At the r2SCAN meta-GGA level, MgTaRu2 intermetallic in Fm-3m, no. 225 shows a theoretical band gap with SOC of 0.00 eV.
At the r2SCAN meta-GGA level, Hf4AlBi2 intermetallic in I4/mcm, no. 140 shows a magnitude of e²qQ/h at the Al site of 4.78 MHz, a highest NQR transition frequency for Al of 1.43 MHz, a Vzz at the Bi nucleus of 14.7 ×10²¹ V/m², a η of the EFG at Bi of 0.78, a magnitude of e²qQ/h at the Bi site of 150 MHz and a highest NQR transition frequency for Bi of 23.7 MHz.
At the r2SCAN meta-GGA level, Ba8ZnIn2 intermetallic in C2/m, no. 12 shows a stiffness matrix element C11 of 23.3 GPa, a stiffness matrix element C12 of 9.8 GPa, a stiffness matrix element C13 of 6.9 GPa, a stiffness matrix element C22 of 30.0 GPa, a stiffness matrix element C23 of 7.9 GPa and a stiffness matrix element C33 of 23.6 GPa.
According to r2SCAN+rVV10, K3Os(SO2)(CN)4·H2O in P-1, no. 2 has a potassium 3p occupation number per atom of 6.0, a normalized first moment of the occupied K 3p projected density of states about the VBM of -12.16 eV, an osmium 5d occupation number per atom of 6.8, a normalized first moment of the occupied Os 5d projected density of states about the VBM of -2.94 eV, a carbon 2p occupation number per atom of 2.5 and a normalized first moment of the occupied C 2p projected density of states about the VBM of -3.98 eV.
According to r2SCAN meta-GGA, K2Cd(TeO3)2 in R-3m, no. 166 has a mean Bader atomic volume of potassium of 19.9 Å^3, a mean Bader atomic volume of cadmium of 14.4 Å^3, a mean Bader atomic volume of tellurium of 19.8 Å^3 and a mean Bader atomic volume of oxygen of 17.2 Å^3.
According to r2SCAN meta-GGA, Ti5AuIn4 intermetallic in P4/mmm, no. 123 (remark: metallic, and in good metals electrons carry most of the heat) has a B/G of 1.68, a longitudinal sound velocity vL of 4.87 km/s, a transverse speed of sound of 2.81 km/s, an average sound velocity of 3.12 km/s, a TD of 350 K and a minimum lattice thermal conductivity of 0.83 W/(m K).
At the r2SCAN meta-GGA level, Zr2TiNbO (zirconium titanium niobium oxide) in P4/mmm, no. 123 shows a zirconium 4d occupation number per atom of 3.0, a Zr 4d-band center vs. EF (occupied states) of -1.75 eV, a titanium 3d occupation number per atom of 2.7, a Ti 3d-band center vs. EF (occupied states) of -1.78 eV, a niobium 4d occupation number per atom of 4.3 and a Nb 4d-band center vs. EF (occupied states) of -1.40 eV.
At the r2SCAN meta-GGA level, LiCuPdCl6 (lithium copper palladium chloride) in P42nm, no. 102 shows a basal-plane hole effective mass of 3.1 m_e.